CdZn3SeTe3 (R3m), at 8 GPa
functional: HSE06
calculated min. direct gap: 2.236 eV